{"compound": "amorphous In-Zn oxide (In:Zn = 2:1)", "system": "O atom (bonded to 2 In and 3 Zn at 2.09 to 2.37 Å), defect-free, quenched sample 1", "method": "r2SCAN with semicore states", "remark": "such values missed their lab check; a learned potential made the glass", "¹⁷O quadrupolar coupling constant C_Q [MHz]": -1.25}
{"compound": "amorphous phase of In-Ga-Zn-O with 2:1:1 cation stoichiometry", "system": "O atom (bonded to 3 In and 1 Zn at 1.93 to 2.51 Å), defect-free quenched configuration #1", "method": "HSE06 on r2SCAN geometries", "remark": "such values missed their lab check; a learned potential made the glass", "¹⁷O quadrupolar coupling constant C_Q [MHz]": -3.58}
{"compound": "amorphous Ga2O3", "system": "O atom (bonded to 3 Ga at 1.87 to 1.93 Å) (the higher in coupling of 2 such), defect-free quenched configuration #4", "method": "r2SCAN", "remark": "such values missed their lab check; a learned potential made the glass", "¹⁷O quadrupolar coupling constant C_Q [MHz]": 4.67, "EFG tensor asymmetry": 0.55}
{"compound": "amorphous InGaZnO4 generated with a cooling rate of 270 K/ps", "system": "O atom (bonded to 1 In, 1 Ga and 1 Zn; 3.52 Å from the defect) at an O vacancy holding two H (charge 0; as two H on metals; the missing O was bonded to 2 In, 1 Ga and 1 Zn; nearest metals Ga at 1.8 Å, In at 2.2 Å, In at 2.3 Å, Zn at 2.3 Å and In at 3.6 Å)", "method": "HSE06 on r2SCAN geometries", "remark": "such values missed their lab check; a learned potential made the glass", "¹⁷O quadrupolar coupling constant C_Q [MHz]": -5.70}
{"compound": "amorphous phase of In-Ga-Zn-O with 5:1:3 cation stoichiometry", "system": "O atom (bonded to 2 In, 1 Ga and 1 Zn; 3.09 Å from the defect) at an O vacancy (charge 0; the missing O was bonded to 3 In and 1 Ga; nearest metals In at 2.0 Å, In at 2.1 Å, In at 2.3 Å, Ga at 2.6 Å and In at 3.5 Å)", "method": "r2SCAN", "remark": "such values missed their lab check; a learned potential made the glass; it may ionize in a larger cell", "¹⁷O quadrupolar coupling constant C_Q [MHz]": 2.03, "EFG tensor asymmetry": 0.51}
{"compound": "amorphous In-Ga mixed oxide with a molar In-to-Ga ratio of 2:1", "system": "O atom (bonded to 4 In at 2.13 to 2.31 Å), defect-free quenched configuration #1", "method": "LAK on r2SCAN geometries", "remark": "such values missed their lab check; a learned potential made the glass", "¹⁷O quadrupolar coupling constant C_Q [MHz]": -2.62}
{"compound": "amorphous In-Zn mixed oxide with a molar In-to-Zn ratio of 1:3", "system": "O atom (bonded to 1 In and 3 Zn; 3.72 Å from the defect) at interstitial H (charge +1; as a hydroxyl; nearest metals Zn at 2.5 Å, Zn at 2.5 Å, Zn at 2.6 Å, Zn at 2.6 Å and Zn at 2.6 Å)", "method": "HSE06 on r2SCAN geometries", "remark": "such values missed their lab check; a learned potential made the glass; includes a lasting rearrangement of the glass", "¹⁷O quadrupolar coupling constant C_Q [MHz]": -3.58}
{"compound": "amorphous In-Zn oxide (In:Zn = 5:1)", "system": "O atom (of a hydroxyl; neighbours Zn at 2.06 Å (which has 4 O), In at 2.23 Å (6 O), In at 2.28 Å (5 O); H at 0.982 Å; 0.98 Å from the defect) at interstitial H (charge +1; as a hydroxyl; nearest metals In at 2.4 Å, Zn at 2.5 Å, In at 2.6 Å, Zn at 2.9 Å and In at 3.2 Å)", "method": "HSE06 on r2SCAN geometries", "remark": "such values missed their lab check; a learned potential made the glass", "¹⁷O quadrupolar coupling constant C_Q [MHz]": -4.88, "EFG tensor asymmetry": 0.87}
{"compound": "amorphous phase of In-Ga-Zn-O with 3:1:2 cation stoichiometry", "system": "O atom (bonded to 2 In, 1 Ga and 1 Zn at 1.83 to 2.49 Å), defect-free quenched configuration #3", "method": "LAK on r2SCAN geometries", "remark": "such values missed their lab check; a learned potential made the glass", "¹⁷O quadrupolar coupling constant C_Q [MHz]": 3.33}
{"compound": "amorphous phase of In-Ga-Zn-O with 1:3:6 cation stoichiometry", "system": "O atom (bonded to 2 Ga and 2 Zn at 1.85 to 2.28 Å), defect-free quenched configuration #1", "method": "HSE06 on r2SCAN geometries", "remark": "such values missed their lab check; a learned potential made the glass", "¹⁷O quadrupolar coupling constant C_Q [MHz]": 4.12}
{"compound": "amorphous phase of In-Ga-Zn-O with 1:3:2 cation stoichiometry", "system": "O atom (bonded to 2 Ga and 1 Zn; to 2 Ga and 2 Zn without the defect; 3.94 Å from the defect) at an O vacancy (charge +2; the missing O was bonded to 1 In, 1 Ga and 1 Zn; nearest metals In at 2.2 Å, Ga at 2.5 Å, Zn at 2.7 Å, Zn at 3.0 Å and Ga at 3.8 Å)", "method": "LAK on r2SCAN geometries", "remark": "such values missed their lab check; a learned potential made the glass; includes a lasting rearrangement of the glass; the sign means little, as η is near 1", "¹⁷O quadrupolar coupling constant C_Q [MHz]": -4.30}
{"compound": "amorphous In-Ga-Zn oxide (In:Ga:Zn = 2:3:1)", "system": "O atom (bonded to 1 In, 1 Ga and 1 Zn at 1.85 to 2.07 Å), defect-free, quenched sample 2", "method": "LAK on r2SCAN geometries", "remark": "such values missed their lab check; a learned potential made the glass", "¹⁷O quadrupolar coupling constant C_Q [MHz]": 6.10}
{"compound": "amorphous phase of In-Ga-Zn-O with 3:1:1 cation stoichiometry", "system": "O atom (bonded to 1 In and 2 Zn; 3.03 Å from the defect) at interstitial H (charge -1; as a hydroxyl; nearest metals In at 2.6 Å, In at 2.6 Å, In at 3.2 Å, Ga at 3.3 Å and Zn at 3.7 Å)", "method": "r2SCAN", "remark": "such values missed their lab check; a learned potential made the glass; metals trap two of the electrons, and in HSE06 such forms are almost never as stable as charge +1", "¹⁷O quadrupolar coupling constant C_Q [MHz]": 4.70, "EFG tensor asymmetry": 0.78}
{"compound": "amorphous phase of In-Ga-Zn-O with 2:1:2 cation stoichiometry", "system": "O atom (bonded to 4 In; 2.96 Å from the defect) at interstitial H (charge -1; as a hydroxyl; nearest metals Ga at 2.3 Å, In at 2.4 Å, Zn at 2.7 Å, In at 2.7 Å and Zn at 2.8 Å)", "method": "HSE06 on r2SCAN geometries", "remark": "such values missed their lab check; a learned potential made the glass; it may ionize in a larger cell; metals trap two of the electrons, and in HSE06 such forms are almost never as stable as charge +1", "¹⁷O quadrupolar coupling constant C_Q [MHz]": -0.92}
{"compound": "amorphous phase of In-Ga-Zn-O with 10:1:1 cation stoichiometry", "system": "O atom (bonded to 3 In; 3.46 Å from the defect) at an O vacancy (charge +2; the missing O was bonded to 3 In; nearest metals In at 2.1 Å, In at 2.3 Å, In at 2.5 Å, In at 2.9 Å and In at 3.4 Å)", "method": "HSE06 on r2SCAN geometries", "remark": "such values missed their lab check; a learned potential made the glass", "¹⁷O quadrupolar coupling constant C_Q [MHz]": 5.55}
{"compound": "amorphous In-Ga-Zn oxide (In:Ga:Zn = 3:2:1)", "system": "O atom (bonded to 1 In, 2 Ga and 1 Zn at 1.91 to 2.12 Å), defect-free, quenched sample 1", "method": "r2SCAN", "remark": "such values missed their lab check; a learned potential made the glass", "¹⁷O quadrupolar coupling constant C_Q [MHz]": 2.53, "EFG tensor asymmetry": 0.42}
{"compound": "amorphous phase of In-Ga-Zn-O with 1:1:4 cation stoichiometry", "system": "O atom (bonded to 2 In and 1 Zn; 3.51 Å from the defect) at an O vacancy (charge 0; the missing O was bonded to 1 In, 1 Ga and 1 Zn; nearest metals In at 1.1 Å, Zn at 1.8 Å, Ga at 2.9 Å, Zn at 3.1 Å and Zn at 3.3 Å)", "method": "r2SCAN", "remark": "such values missed their lab check; a learned potential made the glass", "¹⁷O quadrupolar coupling constant C_Q [MHz]": 5.62, "EFG tensor asymmetry": 0.44}
{"compound": "amorphous In-Ga oxide (In:Ga = 1:2)", "system": "O atom (bonded to 2 In and 1 Ga; 3.40 Å from the defect) at an O vacancy (charge 0; the missing O was bonded to 4 In; nearest metals In at 1.9 Å, In at 2.1 Å, In at 2.2 Å, Ga at 3.3 Å and In at 3.6 Å)", "method": "HSE06 on r2SCAN geometries", "remark": "such values missed their lab check; a learned potential made the glass", "¹⁷O quadrupolar coupling constant C_Q [MHz]": 3.84}
{"compound": "amorphous In-Ga mixed oxide with a molar In-to-Ga ratio of 1:1", "system": "O atom (bonded to 2 In and 1 Ga; 3.20 Å from the defect) (the lower in coupling of 2 such) at an O vacancy (charge 0; the missing O was bonded to 2 In and 1 Ga; nearest metals In at 1.6 Å, In at 1.8 Å, Ga at 2.2 Å, Ga at 3.6 Å and Ga at 3.7 Å)", "method": "HSE06 on r2SCAN geometries", "remark": "such values missed their lab check; a learned potential made the glass", "¹⁷O quadrupolar coupling constant C_Q [MHz]": 5.07}
{"compound": "amorphous phase of In-Ga-Zn-O with 4:2:3 cation stoichiometry", "system": "O atom (bonded to 3 In; 3.66 Å from the defect) at an O vacancy holding one H (charge -1; as H on metal; the missing O was bonded to 1 In, 1 Ga and 1 Zn; nearest metals Zn at 1.8 Å, In at 1.8 Å, In at 2.8 Å, In at 2.9 Å and Ga at 3.1 Å)", "method": "HSE06 on r2SCAN geometries", "remark": "such values missed their lab check; a learned potential made the glass; metals trap two of the electrons, and in HSE06 such forms are almost never as stable as charge +1; the sign means little, as η is near 1", "¹⁷O quadrupolar coupling constant C_Q [MHz]": -4.28}
{"compound": "amorphous phase of In-Ga-Zn-O with 2:2:1 cation stoichiometry", "system": "O atom (bonded to 3 In and 1 Ga; 3.89 Å from the defect) at interstitial H (charge +1; as a hydroxyl; nearest metals Ga at 2.3 Å, Ga at 2.3 Å, Zn at 2.4 Å, Zn at 2.5 Å and In at 2.6 Å)", "method": "r2SCAN", "remark": "such values missed their lab check; a learned potential made the glass; includes a lasting rearrangement of the glass", "¹⁷O quadrupolar coupling constant C_Q [MHz]": -2.55, "EFG tensor asymmetry": 0.43}
{"compound": "amorphous Ga-Zn mixed oxide with a molar Ga-to-Zn ratio of 5:1", "system": "O atom (bonded to 3 Ga; 3.95 Å from the defect) at an O vacancy (charge +2; the missing O was bonded to 2 Ga and 2 Zn; nearest metals Ga at 2.2 Å, Ga at 2.4 Å, Zn at 2.5 Å, Zn at 2.7 Å and Ga at 3.0 Å)", "method": "r2SCAN", "remark": "such values missed their lab check; a learned potential made the glass; includes a lasting rearrangement of the glass", "¹⁷O quadrupolar coupling constant C_Q [MHz]": 4.97, "EFG tensor asymmetry": 0.22}
{"compound": "amorphous Ga-Zn mixed oxide with a molar Ga-to-Zn ratio of 1:5", "system": "O atom (bonded to 1 Ga and 2 Zn; 3.45 Å from the defect) at an O vacancy holding one H (charge +1; as H on metal; the missing O was bonded to 4 Zn; nearest metals Zn at 1.7 Å, Zn at 2.1 Å, Zn at 2.7 Å, Zn at 2.7 Å and Ga at 3.2 Å)", "method": "LAK on r2SCAN geometries", "remark": "such values missed their lab check; a learned potential made the glass", "¹⁷O quadrupolar coupling constant C_Q [MHz]": 4.62}
{"compound": "amorphous In-Zn mixed oxide with a molar In-to-Zn ratio of 1:5", "system": "O atom (bonded to 4 Zn; 3.98 Å from the defect) at an O vacancy holding two H (charge +2; as one H on metal and a hydroxyl; the missing O was bonded to 3 In; nearest metals In at 2.1 Å, In at 2.2 Å, In at 2.9 Å, Zn at 3.5 Å and In at 3.6 Å)", "method": "LAK on r2SCAN geometries", "remark": "such values missed their lab check; a learned potential made the glass", "¹⁷O quadrupolar coupling constant C_Q [MHz]": -1.87}
{"compound": "amorphous Ga-Zn mixed oxide with a molar Ga-to-Zn ratio of 1:2", "system": "O atom (bonded to 1 Ga and 2 Zn at 1.82 to 1.90 Å), defect-free quenched configuration #2", "method": "r2SCAN with semicore states", "remark": "such values missed their lab check; a learned potential made the glass", "¹⁷O quadrupolar coupling constant C_Q [MHz]": 5.09}
{"compound": "amorphous Ga-Zn mixed oxide with a molar Ga-to-Zn ratio of 2:1", "system": "O atom (bonded to 3 Ga at 1.80 to 2.04 Å), defect-free quenched configuration #2", "method": "HSE06 on r2SCAN geometries", "remark": "such values missed their lab check; a learned potential made the glass", "¹⁷O quadrupolar coupling constant C_Q [MHz]": 4.92}
{"compound": "amorphous In2O3", "system": "O atom (bonded to 4 In at 2.11 to 2.59 Å) (the lower in coupling of 2 such), defect-free quenched configuration #4", "method": "r2SCAN", "remark": "such values missed their lab check; a learned potential made the glass", "¹⁷O quadrupolar coupling constant C_Q [MHz]": -3.05, "EFG tensor asymmetry": 0.38}
{"compound": "amorphous In-Ga-Zn oxide (In:Ga:Zn = 1:4:1)", "system": "O atom (bonded to 3 Ga; 3.97 Å from the defect) at interstitial H (charge +1; as a hydroxyl; nearest metals Ga at 2.3 Å, Zn at 2.5 Å, Ga at 2.5 Å, Ga at 2.5 Å and Zn at 2.8 Å)", "method": "HSE06 on r2SCAN geometries", "remark": "such values missed their lab check; a learned potential made the glass", "¹⁷O quadrupolar coupling constant C_Q [MHz]": -4.12}
{"compound": "amorphous phase of In-Ga-Zn-O with 1:2:1 cation stoichiometry", "system": "O atom (bonded to 3 Ga; 2.60 Å from the defect) at interstitial H (charge -1; as H on metal; nearest metals Ga at 1.7 Å, Zn at 1.7 Å, Ga at 2.5 Å, Zn at 2.7 Å and Ga at 3.0 Å)", "method": "LAK on r2SCAN geometries", "remark": "such values missed their lab check; a learned potential made the glass; usually not the lowest form at this charge; includes a lasting rearrangement of the glass", "¹⁷O quadrupolar coupling constant C_Q [MHz]": 5.11}
{"compound": "amorphous phase of In-Ga-Zn-O with 1:1:2 cation stoichiometry", "system": "O atom (bonded to 1 In and 2 Ga; 2.78 Å from the defect) at an O vacancy holding one H (charge -1; as H on metal; the missing O was bonded to 1 Ga and 2 Zn; nearest metals Ga at 1.8 Å, Zn at 2.0 Å, Zn at 2.6 Å, Zn at 3.2 Å and Zn at 3.7 Å)", "method": "LAK on r2SCAN geometries", "remark": "such values missed their lab check; a learned potential made the glass; it may ionize in a larger cell; metals trap two of the electrons, and in HSE06 such forms are almost never as stable as charge +1; includes a lasting rearrangement of the glass", "¹⁷O quadrupolar coupling constant C_Q [MHz]": 5.51}